Computed values

| Crystal | Space group | Case | Theory | Remark | Result |
|---|---|---|---|---|---|
| ordered Ta0.5Nb0.5WC | P3m1 | - | DFT (LDA) | - | near-Fermi-level density of states (DOS, window half-width ≈ 0.2 eV) 0.343 states/eV per atom |
| Mg2LiNi intermetallic | P4/mmm | cell parameters taken from Mg2PdNi | WC | - | near-Fermi-level density of states (DOS, window half-width ≈ 0.2 eV) 0.469 states/eV per atom; highest spin moment of any atom 0.000 μB |
| Hf2NbSe2Te4 | P3m1 | +1.5% uniaxial strain along [11-20] | r2SCAN+D3(BJ)-ATM | - | near-Fermi-level density of states (DOS, window half-width ≈ 0.2 eV) 0.368 states/eV per atom; energy relative to the unstrained structure 1.521 meV atom⁻¹; uniaxial normal stress (compression negative) 1.250 GPa |
| Sc3Sb2Se | P-3m1 | cell parameters taken from Y3Sb2Se | HSE12s+SOC | doubtful: the k-mesh, or the interpolation on it, may be too coarse | near-Fermi-level density of states (DOS, window half-width ≈ 0.2 eV) 0.411 states/eV per atom |
| Ti2ZnPb | P4/mmm | on the lattice of Ti2ZnGa | r2SCAN+rVV10 | - | near-Fermi-level density of states (DOS, window half-width ≈ 0.2 eV) 0.562 states/eV per atom; average Fermi velocity 4.526 10⁵ m/s |
| CuAuZnPbSe4 | I-4 | - | DFT-PBEsol | - | near-Fermi-level density of states (DOS, window half-width ≈ 0.2 eV) 0.388 states/eV per atom |
| Nb3WSn2 intermetallic | Amm2 | - | LAK | - | near-Fermi-level density of states (DOS, window half-width ≈ 0.2 eV) 0.440 states/eV per atom |
| HfCuSi2 | P4/nmm | - | DFT (LDA) | - | near-Fermi-level density of states (DOS, window half-width ≈ 0.2 eV) 0.394 states/eV per atom |
| Hf2TiMnAl3 intermetallic | P6mm | uniaxial strain ε = -2% along [11-20] | DFT-r2SCAN | doubtful | near-Fermi-level density of states (DOS, window half-width ≈ 0.2 eV) 0.487 states/eV per atom; near-EF spin polarization 41.84 %; highest spin moment of any atom 3.393 μB; energy relative to the unstrained structure 4.097 meV atom⁻¹; uniaxial normal stress (compression negative) -3.829 GPa |
| Heusler HfRu2Sn | Fm-3m | - | optPBE-vdW | - | near-Fermi-level density of states (DOS, window half-width ≈ 0.2 eV) 0.124 states/eV per atom |
| strontium zinc germanide SrZn2Ge2 | P-3m1 | cell parameters taken from SrSn2Ge2 | DFT-PBEsol | - | near-Fermi-level density of states (DOS, window half-width ≈ 0.2 eV) 0.615 states/eV per atom; orientationally averaged unscreened plasma frequency 3.364 eV; in-plane Drude plasma frequency 3.203 eV; c-axis Drude plasma frequency 3.664 eV; bulk resistivity × MFP, directional mean 20.79 10⁻¹⁶ Ω m²; ρλ figure of merit for basal-plane transport 21.11 10⁻¹⁶ Ω m² |
| HfWS2Te2 | P3m1 | - | DFT-HSE06 | - | near-Fermi-level density of states (DOS, window half-width ≈ 0.2 eV) 0.190 states/eV per atom |
| Hf4IrAu intermetallic | P4/mmm | uniaxial strain ε = +2% along [001] | DFT-r2SCAN | - | near-Fermi-level density of states (DOS, window half-width ≈ 0.2 eV) 0.472 states/eV per atom; energy relative to the unstrained structure 2.693 meV atom⁻¹; uniaxial normal stress (compression negative) 2.026 GPa |
| CaLa3 intermetallic | P-6m2 | - | HSE12s | - | near-Fermi-level density of states (DOS, window half-width ≈ 0.2 eV) 1.526 states/eV per atom |
| V4CrFe intermetallic | P4/mmm | under biaxial strain of -1% in the (001) plane | DFT (LDA) | - | near-Fermi-level density of states (DOS, window half-width ≈ 0.2 eV) 0.637 states/eV per atom; energy relative to the unstrained structure 3.563 meV atom⁻¹; mean in-plane normal stress in the tension-positive convention -4.810 GPa |
| HfPdAgSn intermetallic | F-43m | - | HISS | - | near-Fermi-level density of states (DOS, window half-width ≈ 0.2 eV) 0.280 states/eV per atom; average Fermi velocity 8.620 10⁵ m/s; Hill-averaged shear modulus GH 24.95 GPa; Hill-averaged Young's modulus 70.68 GPa; elastic stiffness constant C11 145.5 GPa; elastic stiffness constant C12 139.6 GPa |
| TaTiNbAu intermetallic | P4mm | - | M06-SX | - | near-Fermi-level density of states (DOS, window half-width ≈ 0.2 eV) 0.554 states/eV per atom; average Fermi velocity 5.587 10⁵ m/s |
| Ti2Ge | P4/nmm | - | r2SCAN+rVV10 | - | near-Fermi-level density of states (DOS, window half-width ≈ 0.2 eV) 0.836 states/eV per atom |
| AlGa | R-3m | on the lattice of MgGa | vdW-DF3-opt2 | - | near-Fermi-level density of states (DOS, window half-width ≈ 0.2 eV) 0.385 states/eV per atom; average Fermi velocity 13.68 10⁵ m/s |
| silver indium selenide AgInSe2 | R-3m | - | optB88-vdW | - | near-Fermi-level density of states (DOS, window half-width ≈ 0.2 eV) 0.344 states/eV per atom; average Fermi velocity 4.008 10⁵ m/s |
| indium rhodium silicide InRh2Si | P4/mmm | - | DFT-PBEsol | - | near-Fermi-level density of states (DOS, window half-width ≈ 0.2 eV) 0.323 states/eV per atom; average Fermi velocity 5.640 10⁵ m/s; Hill-averaged shear modulus GH 58.68 GPa; Hill-averaged Young's modulus 159.8 GPa; elastic stiffness constant C11 350.9 GPa; elastic stiffness constant C12 116.0 GPa |
| Hf5Pd intermetallic | P4/mmm | - | optB88-vdW | - | near-Fermi-level density of states (DOS, window half-width ≈ 0.2 eV) 1.015 states/eV per atom |
| Sc3Ru2Ir intermetallic | P4/mmm | cell parameters taken from Sc3Ru2Ni | DFT-HSE06 | - | near-Fermi-level density of states (DOS, window half-width ≈ 0.2 eV) 0.395 states/eV per atom |
| CaIrSn intermetallic | P4/nmm | P = 6 GPa | DFT-PBEsol | - | near-Fermi-level density of states (DOS, window half-width ≈ 0.2 eV) 0.468 states/eV per atom |